Calculated properties

HISS + transition-state theory with r2SCAN prefactors run on low-density a-InGaZnO4 (4.75 g/cm³) with interstitial O, site-averaged value (remark: a learned potential made the glass; not checked against measurements; it may sooner change its charge at most sites; a lower hop is often missed) finished: log10 of the lowest-barrier hop rate per second, charge 0, O-O bond passing to another pair of O, at 100 °C = -12.7, log10 of the lowest-barrier hop rate per second, charge 0, O-O bond passing to another pair of O, at 250 °C = -5.3, log10 of the lowest-barrier hop rate per second, charge 0, O-O bond passing to another pair of O, at 400 °C = -1.2
rev-vdW-DF2 run on α-cristobalite SiO2(101) surface with 4.9 single silanol groups per nm², band of the antisymmetric deformation of CH3 bonded to C (4 modes per cell) at the reacting site after the step O-SiMe3* + AlMe2(OiPr) → O-AlMe(OiPr)* + SiMe4 (earlier: SiMe3(NMe2) binds at O-H and loses NMe2 as HNMe2), 1.6 nm² surface cell (remark: such values missed their lab check in r2SCAN+rVV10; the product may have lower forms) finished: harmonic vibrational frequency (intensity-weighted average) = 1438 cm^-1